DFT results

According to transition-state theory on ωB97M(2)//PBE0-D3(BJ), the gas-phase reaction Sc(NEtMe)3 + NH3 → Sc(NH2)(NEtMe)2 + HNEtMe (remark: not checked against measurements; the saddle lies below the separated products; the reactants first form a complex; the barrier from the reactants' complex may be much higher) has a log10 of the pseudo-first-order rate constant in s⁻¹ at 100 Pa of co-reactant and 400 °C of 6.5.
At the r²SCAN level, a Ga atom (with a share of the trapped electrons; neighbours O at 1.85, 1.90 and 1.93 Å; nearest metal In at 2.91 Å; 3.12 Å from the defect) at an O vacancy holding one H (charge -1; as H on metal; the missing O was bonded to 2 In and 1 Ga; nearest metals In at 1.9 Å, In at 2.5 Å, Ga at 3.1 Å, Ga at 3.7 Å and Ga at 3.8 Å) in amorphous InGaZnO4 (remark: a learned potential made the glass; it may ionize in a larger cell; metals trap two of the electrons, and in HSE06 such forms are almost never as stable as charge +1) shows an increase in s-electron count within the atomic sphere relative to the same atom without the defect of 0.13.
According to r²SCAN, O vacancy with added F near the amorphous Al2O3/amorphous In3GaZn2O8 interface (2.6 Å into the a-In3GaZn2O8 from interface 1) (remark: one site in one model; not checked against measurements) has an energy gain on capture of a free F atom (positive if bound) without change of the charge state +1 of 5.49 eV.
According to rev-vdW-DF2, lone sodium adatom on suspended monolayer 1H-TaS2 with a tantalum monovacancy (where the adatom comes to rest) has a Bader charge of Na of 0.88 e, a Hirshfeld spin moment of Na of 0.00 Bohr magnetons, a total spin moment M_tot of 0 Bohr magnetons and a distance of closest approach between Na and S atoms of 2.70 angstrom.
At the HSE06 on r²SCAN geometries level, an In atom (neighbours O at 2.05, 2.13, 2.18, 2.20 and 2.27 Å; H at 2.09 Å; nearest metal Zn at 3.02 Å; 2.09 Å from the defect) at interstitial H (charge 0; as H on metal; nearest metals Zn at 1.8 Å, Zn at 1.9 Å, In at 2.1 Å, Zn at 2.1 Å and In at 3.2 Å) in amorphous indium gallium zinc oxide with an atomic ratio of In:Ga:Zn = 5:1:6 (remark: a learned potential made the glass; the structure isn't a minimum in HSE06; this form is never the stable one in HSE06) shows a local s spin magnetization inside the PAW sphere of -0.005 electrons, a p-electron spin moment of the atom within its PAW sphere of -0.002 electrons and a d-orbital spin population in the atom's PAW sphere of 0.011 electrons.
According to r²SCAN+rVV10, the reaction O-H* + HfCp(NMe2)3 → O-Hf(C5H5)(NMe2)2* + HNMe2 (HfCp(NMe2)3 = (cyclopentadienyl)tris(dimethylamido)hafnium) at a full inhibitor layer of butyl(dimethylamino)dimethylsilane (bound by SiMe2(nBu)(NMe2) + H* → SiC6H15* + C2H7N; 2.5 per nm²) on amorphous HfO2 with 6.7 OH per 100 Å² of surface (1.19 nm² of surface per supercell) (remark: not checked against measurements; from a constrained structure, not a true saddle; one patch of a glass that a learned potential made) has a TS energy relative to separated reactants of 5.61 eV, an energy barrier with respect to the adsorbed state of 6.36 eV and a ΔETS = ETS(with inhibitor) − ETS(without inhibitor), best site on each surface of 7.34 eV.
According to CCSD(T)//ωB97X-D3(BJ), gaseous BMe3(PH3) (name: trimethyl(phosphine)boron) (remark: not checked against measurements; the ion is at best metastable) has a vertical electron detachment energy of the weakly bound anionic fragment complex of 2.12 eV.
At the DD-RSH-CAM level, N substituting for O in HZO in P21 (ordered alloy, lattice site 2a, coordination shell Zr ×2, Hf ×1, O ×1 at avg. 2.21 Å) (remark: a charge may not be stable; this method missed its lab check) shows a (+3/+2) level relative to the valence band maximum of 2.32 eV, a (+3/+2) level's depth below the conduction band minimum of 4.42 eV, a (+2/+1) level relative to the valence band maximum of 2.48 eV, a (+2/+1) level's depth below the conduction band minimum of 4.27 eV, a (+1/0) level relative to the valence band maximum of 2.56 eV and a (+1/0) level's depth below the conduction band minimum of 4.18 eV.
According to r²SCAN, an O vacancy near the interface of SiO2 on the polar faces of GaN (0.7 Å into the amorphous SiO2 from interface 1, the Ga face, (0001), of GaN against SiO2) (remark: one site in one model; one charge is only metastable; includes a wider rearrangement of the stack; the same calculation in HSE06 missed its lab check) has an ε(-1/-2) − E_VBM, GaN of 3.31 eV.
According to RPBE + dilute-defect thermodynamics, Ru2Al3 in I4/mmm (0.2 at.% Ru-rich) (remark: the same calculation in r2SCAN missed its lab check on diffusion in compounds; uses lower magnetic states in which it wasn't relaxed) has an Arrhenius activation energy of Dc for the Al antisite-vacancy pair at 300 °C, including defect formation and migration of 9.05 eV.
According to r²SCAN with spin–orbit coupling, MoRhP in Pnma (r2SCAN structure, axes b < a < c) has a ballistic conductance per unit area across the (111) plane of 0.307 ×10¹⁵ S/m².
According to rev-vdW-DF2, the reaction Ta(N(CH3)2)3(NH2)* → Ta(N(CH3)2)3* + NH2* on N-terminated ε-TaN(10-11) (remark: a much lower path may exist) has a TS Ta···N distance (bond cleavage) of 2.66 angstrom, an absolute value of the transition-state imaginary frequency, frozen slab of 11 cm^-1, a transition-state net Bader charge of the adsorbate of 0.14 e and a ZPE correction to the forward barrier of -0.13 eV.
At the r²SCAN + defect scattering theory level, substitutional N (N_Si) in the off-centre configuration in titanium disilicide in Fddd (a < b < c) (remark: not checked against measurements) shows a Tr(Δρ0)/(3c) (c → 0) of 28.3 μΩ cm per at.%, a Δρ0,a/c in the dilute limit of 23.4 μΩ cm per at.%, a dρ_0,b/dc (c → 0) of 27.1 μΩ cm per at.% and a Δρ0,c per at.% in the dilute limit of 34.3 μΩ cm per at.%.
At the HSE06 on r²SCAN+rVV10 geometries level, polar orthorhombic (Pca21) ZrO2 with Lu on 12.5% of the cation sites and Ta on 12.5% of the cation sites (stress-free, one quasi-random Zr24Lu4Ta4O64 cell, uniform polarization reversal with the polar and spacer layers swapping roles) (remark: another path to the same state is lower) shows a calculated VBM–CBM gap (at the transition state) of 5.73 eV.
According to LDA on r²SCAN+rVV10 geometries, Mg replacing Al at the 180° (10-10) DW in wurtzite-phase AlN (IDB* (zigzag) domain wall, total defect charge q = -1, one per 185 Å² of wall area, no bowing or kinks during wall motion) (remark: not checked against measurements) has an activation energy for motion of an equal area of pristine domain wall of 5.791 eV.
At the binary-encounter-Bethe (BEB) theory on Hartree-Fock orbitals with an ωB97M-V threshold level, gaseous VO2F (name: fluorodioxovanadium) (remark: not checked against measurements; its ionization threshold is unsure; Hartree-Fock's electronic state may differ from DFT's) shows a maximum total EI cross section of 6.40 Å² and an electron kinetic energy at the ionisation cross-section peak (E_peak) of 108 eV.
According to scalar-relativistic CCSD(T), an isolated pair of neutral Te and I atoms (lowest electronic state found, head-on collision, by centre-of-mass energy) (remark: not checked against measurements) has a r_min at 1 eV of 2.154 angstrom, a r_min at 3 eV of 2.056 angstrom, a r_min at 10 eV of 1.863 angstrom, a r_min at 30 eV of 1.615 angstrom, a r_min at 100 eV of 1.297 angstrom and a r_min at 300 eV of 1.020 angstrom.
According to CCSD(T)//PBE0-D3(BJ), the gas-phase reaction Ta(OMe)5 + H2 → TaH(OMe)4 + MeOH (remark: not checked against measurements) has a reaction enthalpy change, ΔH_rxn (298 K) of 126.0 kJ mol⁻¹.
At the HSE06 level, a Mg–B defect pair (Mg_Si–B_Si) in alpha-quartz silica (charge 0, spin 1/2, about C1 symmetry, nucleus: Mg with 4 O at 1.82 to 2.25 Å, part of the defect, 2.12 Å from the atom with the most spin) (remark: the isotropic part lacks core polarization) shows an isotropic HFCC of magnesium-25 of 1.78 MHz and an anisotropic ²⁵Mg hyperfine coupling constant b (A∥ = a + 2b) of -0.25 MHz.
According to B2GP-PLYP-D3(BJ)//ωB97X-D3(BJ), the gas-phase ion-pair formation e⁻ + NiCl2(PH3) → NiCl(PH3)⁺ + Cl⁻ + e⁻ (remark: not checked against measurements) has an Eth (thermochemical, 0 K) of 7.62 eV.
At the RPBE on rescaled PBEsol geometries level, the step along [001] on the (110) surface of Cu in Fm-3m (unreconstructed, one layer high) (remark: not checked against measurements; not resolved from the numerical error) shows an inverse-square step repulsion constant A (A/w² contribution to the step energy per length at separation w) of 30 meV Å.
At the B2GP-PLYP-D3(BJ)//ωB97X-D3(BJ) level, the gas-phase dissociative ionization e⁻ + GeMe3(OtBu) → GeMe3⁺ + OtBu + 2 e⁻ (remark: not checked against measurements) shows an Eth (thermochemical, 0 K) of 10.36 eV.
According to HSE06-D3(BJ)//r²SCAN+rVV10 with a CCSD(T) cluster correction, the etch step (*N)2(*NH)SiCl + H2O(g) → (*N)2SiCl(OH)···*NH2 (H2O adding across the Si-N back bond (to *NH)) on β-Si3N4(0001) with 6.0 NH2 and 6.0 NH per nm² (1.50 nm² cell) (remark: r2SCAN+rVV10 missed its lab check on barriers) has a reaction barrier measured from the adsorbed initial state of 2.04 eV and a barrier height relative to the separated reactants of 1.64 eV.
According to scalar-relativistic LDA, a pair of neutral Ne and Zr atoms in vacuum (lowest unrestricted SCF solution located) (remark: unlike r2SCAN's) has a net number of unpaired electrons at 1.1 Å of 2, a net number of unpaired electrons at 1.2 Å of 2, a net number of unpaired electrons at 1.3 Å of 2, a net number of unpaired electrons at 1.4 Å of 2, a net number of unpaired electrons at 1.5 Å of 2 and a net number of unpaired electrons at 2 Å of 2.